Computed values

1. cubic As3BiGa4 (space group No. 215): HSEsol calculated band gap 0.3 eV
2. Cr3Ge (space group Pm-3n), Fe substituting for Ge, 1 in 8: GGA-PBEsol density of states within about 0.4 eV of the Fermi level 0.808 states/eV per atom, spin polarisation near the Fermi level -3.14 %, net spin moment of the cell 2.087 μB, largest spin moment on one atom 1.490 μB
3. monoclinic Mg2S4SeZn3 (space group No. 8): HISS+SOC calculated band gap 3.7 eV
4. triclinic Pt2S5Se3Te2 (space group No. 1): B1WC calculated band gap 0.9 eV